When an O atom (bonded to 2 In and 1 Ga; 2.82 Å from the defect) at an O vacancy holding one H (charge +1; as H on metal; the missing O was bonded to 1 In, 1 Ga and 1 Zn; nearest metals Ga at 1.8 Å, Zn at 2.1 Å, In at 2.4 Å, Zn at 3.0 Å and Ga at 3.5 Å) in amorphous InGaZnO4 is calculated with HSE06 on r2SCAN geometries (remark: such values missed their lab check; a learned potential made the glass; includes a lasting rearrangement of the glass), the oxygen-17 quadrupolar coupling C_Q is 4.93 MHz.
We ran r2SCAN+rVV10//rev-vdW-DF2 on the elementary step cyclo[CH2CH2CH2CHCHCH]* → 1,3-CHD* + H* over Ru(10-11) (chd: 1,3-cyclohexadiene) (remark: the same calculation in rev-vdW-DF2 missed its lab check) and found that its energy barrier for the surface reaction from the adsorbed initial state is 0.04 eV.
We ran CCSD(T)//PBE0-D3(BJ) on the gas-phase reaction Al(iPr-amd)(CH3)2 → Al(iPr-amd)(CH3) + CH3 (iPr-amd: N,N'-diisopropylacetamidinate) (remark: not checked against measurements) and found that its reaction enthalpy at 298 K is 356.0 kJ/mol.
When Hf0.5Zr0.5O2 with the monoclinic P21/c structure, Ga acceptors on 6.25% of the cation sublattice, O-site vacancies (1.56%) providing charge compensation (film constrained in plane to the (111) net of the polar phase, biaxially strained by -2%, own lowest-energy orientation, alloy modeled by one Hf15Zr15Ga2O63 SQS) is calculated with r2SCAN+rVV10 (remark: the monoclinic phase is strongly distorted), the density (ρ) is 7.879 g/cm³ and the effective frequency of the polar phonons is 303 1/cm.
When the gas-phase EI fragmentation pathway SiHFCl2 + e⁻ → SiHFCl + Cl⁺ + 2e⁻ is calculated with r2SCAN-D4//ωB97X-D3(BJ) (remark: not checked against measurements), the thermodynamic threshold energy at 0 K is 17.79 eV.
When a Si atom (in C4H11OSi; bonded to O and 2 C, and to O of the surface) of the adsorbed product of the step O-H* + SiMe3(OEt) → O-SiMe2(OEt)* + CH4 on α-cristobalite SiO2(101) with 4.9 single silanols per nm² (coverage 0.61 per nm²) is calculated with r2SCAN+rVV10 (remark: the product may have lower forms), the internuclear distance of the silicon-oxygen bond is 1.68 angstrom, the Si-C bond length (min) is 1.84 angstrom, the length of the longest silicon–carbon bond is 1.85 angstrom, the distance from adsorbate Si to the bonded surface O atom is 1.62 angstrom and the height z (z = 0 at the top heavy atom of the adsorbate-free surface) is 1.6 angstrom.
We ran ωB97X-D3(BJ) on gaseous W(CO)4(PH3)⁻ (doublet, anion of: tetracarbonyl(phosphine)tungsten) and found that its net atomic charge of tungsten in the Hirshfeld scheme is -0.11 e, its Hirshfeld q_min(CO ligand) is -0.27 e, its maximum Hirshfeld ligand charge q_max(CO) is -0.21 e, its Hirshfeld charge of the phosphine ligand is 0.07 e, its Hirshfeld ρs(W) is 0.38 and its Hirshfeld spin population per carbonyl ligand (minimum value) is -0.07.
When the reaction O-Hf(MeCp)2(OMe)* + H2O → O-Hf(MeCp)2(OH)* + MeOH (co-reactant's ligand exchange; following O-H* + Hf(MeCp)2Me(OMe) → O-Hf(MeCp)2(OMe)* + CH4; the grafted Hf is bonded to one O of the surface) on hydroxylated m-HfO2(-111) with 2.3 terminal and 2.3 bridging OH groups per nm² (lateral cell area of 1.31 nm²) is calculated with HSE06-D3(BJ)//r2SCAN+rVV10 (remark: not checked against measurements), the binding energy before reaction (negative if bound) is -1.17 eV, the E(separated products) − E(separated reactants) is 0.00 eV, the energy of the separated products relative to the separated reactants, at the best site found is -0.21 eV, the reaction energy ΔE, separated reactants → adsorbed products (before desorption) is -0.57 eV and the desorption energy of the gas-phase product is 0.57 eV.
When the gas-phase dissociative electron attachment e⁻ + VBr4 → VBr3 + Br⁻ is calculated with ωB97M-V//ωB97X-D3(BJ) (remark: not checked against measurements; unsure, as CCSD(T) disagrees), the thermodynamic threshold energy at 0 K is -1.12 eV.
When an In atom (bonded to 6 O; 2.50 Å from the defect) at interstitial H (charge -1; as a hydroxyl; nearest metals Zn at 2.5 Å, In at 2.5 Å, In at 2.5 Å, In at 2.7 Å and Zn at 2.9 Å) in amorphous In-Ga-Zn oxide (In:Ga:Zn = 4:2:3) is calculated with HSE06 on r2SCAN geometries (remark: such values missed their lab check, which had only other elements; a learned potential made the glass; it may ionize in a larger cell; metals trap two of the electrons, and in HSE06 such forms are almost never as stable as charge +1), the ¹¹⁵In NMR quadrupolar coupling parameter C_Q is -239 MHz.
We ran HISS on Zn incorporated on the La sublattice (Zn_La) in hexagonal lanthanum sesquioxide (spin-polarized, total moment 1 μB at charge state 0 and 0 μB at charge state -1) (remark: the same atoms are lower as another defect; such values missed their lab check) and found that its vertical emission energy for radiative electron capture at charge state 0 is 3.31 eV and its vertical photoionization energy for electron emission from charge state -1 is 5.70 eV.
When the gas-phase reaction IrCp(cod) + NH3 → Ir(NH2)(cod) + CpH (cod: 1,5-cyclooctadiene) is calculated with ωB97M-V, the magnitude of the imaginary frequency at the transition state is 942 1/cm, the internuclear distance of the partially broken N-H bond in the activated complex is 1.492 angstrom, the internuclear distance of the partially broken Ir-C bond in the activated complex is 3.191 angstrom, the interatomic distance between carbon and hydrogen in the transition state, for the bond that forms is 1.251 angstrom and the interatomic distance between iridium and nitrogen in the transition state, for the bond that forms is 2.052 angstrom.
We ran ωB97X-D3(BJ) on gaseous NbFCl3⁺ (singlet, cation of: trichlorofluoroniobium) and found that its niobium–fluorine distance is 1.796 angstrom, its centre-to-ligand Nb–Cl distance is 2.185 angstrom, its Cl-Nb-Cl bond angle is 109 ° and its chlorine–niobium–fluorine angle is 110 °.
When interstitially incorporated Zn in amorphous TiO2 (for q = +2, averaged over cells with only the lowest-energy site of each counted) is calculated with DFT (r2SCAN) (remark: this method missed its lab check; a learned potential made the glass), the nearest-neighbour distance from Zn is 1.98 angstrom.
We ran r2SCAN+rVV10 on the etch step *WO + *F → WOF(g) (the W is an adatom, and takes F from the terrace) on W(110) with its terrace covered by 0.9 F per nm² (A = 1.13 nm² per surface cell) (remark: not checked against measurements) and found that its forward activation energy is 1.06 eV and its ETS − E_products(ads) is 2.09 eV.
When the gas-phase dissociative electron attachment e⁻ + TeCl(NEtMe) → TeCl⁻ + NEtMe is calculated with r2SCAN-D4//ωB97X-D3(BJ) (remark: not checked against measurements), the thermodynamic threshold energy at 0 K is -0.46 eV.
We ran optB88-vdW//r2SCAN+rVV10 on the reaction Ru(tmm)(CO)3 → C7H5O3Ru* + H* (by C-H scission; Ru(tmm)(CO)3 = tricarbonyl(trimethylenemethane)ruthenium) at a full inhibitor layer of acetic acid (bound by AcOH + OH* → C2H3O2* + H2O; 5.7 per nm²) on model of the native oxide film on cobalt, wurtzite CoO(0001) with bridging OH at a surface density of 5.7 nm⁻² (slab cell with a surface area of 1.40 nm²) (remark: not checked against measurements; from a constrained structure, not a true saddle; this method nearly closes the oxide's gap) and found that its ETS relative to the separated reactants is 2.76 eV, its activation barrier from the adsorbed state is 3.32 eV and its shift of the transition-state energy by the inhibitor, inhibited less uninhibited surface, each at its best site is 2.56 eV.
We ran optB88-vdW//rev-vdW-DF2 on the reaction CH3N(C)CHCN(CH)CH3* + O* → CH3N(C)CHCN(C)CH3* + OH* on Co(0001) (remark: the same calculation in rev-vdW-DF2 missed its lab check) and found that its ΔE‡ from the separately adsorbed reactants is 1.09 eV.
When Hf(HN(CH3)2)Cp(NH) adsorbed on Hf/N-terminated HfN(100) is calculated with rev-vdW-DF2 (remark: the program warned about an electronic state), the q_Bader(ads) is -0.12 e, the ΔΦ_ads at an area of 1.54 nm² per adsorbate is -0.47 eV and the largest harmonic frequency of the adsorbed species is 3394 1/cm.
We ran hybrid DFT (HSE06) on Ge migration by the vacancy mechanism in beta-Ga2O3 [C2/m] (path: the lowest for long-range travel along one line, on Ga's site, paired with a vacancy of Ga, charge -2) (remark: not checked against measurements) and found that its minimum eigenvalue of ΔPij = Pij(saddle) − ⟨Pij(ground state)⟩, averaged over orientations, P being the elastic dipole tensor (positive for expansion) is -8.1 eV, its ΔP2 (ΔP1 ≤ ΔP2 ≤ ΔP3), principal values of the saddle-point elastic dipole minus the orientation-averaged ground-state dipole, positive = expansive is -4.9 eV and its maximum eigenvalue of the elastic dipole difference P_saddle − ⟨Pgs⟩, with ⟨ ⟩ the average over orientations (positive = expansive) is 10.7 eV.
When the etch step (*Si)2(*SiF)SiF + F2(g) → (*Si)2SiF2 + *SiF2 (F2 breaking the Si-Si dimer bond) on Si(100) 2×1 with both atoms of every dimer bearing one F (A = 1.18 nm² per surface cell) is calculated with HSE06-D3(BJ)//r2SCAN+rVV10 (remark: not checked against measurements), the energy of reaction, separated reactants to product is -8.24 eV.
We ran B2GP-PLYP-D3(BJ)//ωB97X-D3(BJ) on F⁻ formation from gaseous NbF4 by electron-induced ion-pair dissociation, leaving NbF3⁺ (remark: not checked against measurements) and found that its thermodynamic threshold energy at 0 K is 10.64 eV.
When the Li–Kr pair (neutral atoms, isolated) (lowest-energy state found, with respect to the isolated atoms) is calculated with scalar-relativistic MP2 (remark: not checked against measurements), the interatomic potential at 2.4 Å is 0.277 eV, the interatomic potential at 2.6 Å is 0.191 eV, the interatomic potential at 2.8 Å is 0.142 eV, the interatomic potential at 3 Å is 0.107 eV and the interatomic potential at 3.25 Å is 0.074 eV.
When plasma-free ALD of Rh metal on Rh(111) with the Rh(I) precursor CpRh(CO)2 and CH3CH(CH3)OH (doses: 10 Pa for 2 s then 100 Pa for 10 s, with 5 s purges) is calculated with a mean-field microkinetic model on RPBE//rev-vdW-DF2 (worse than guessing on published processes) (remark: this model missed its lab check; the model has no sink for the precursor's carbon, so any that stays limits growth; no growth of Rh, with solid C favoured; that may be false, as this functional puts deposition too far uphill), the net Rh atom uptake per ALD cycle at 100 °C is 0.00 atoms/nm², the net Rh atom uptake per ALD cycle at 200 °C is 0.00 atoms/nm² and the net Rh atom uptake per ALD cycle at 400 °C is 0.00 atoms/nm².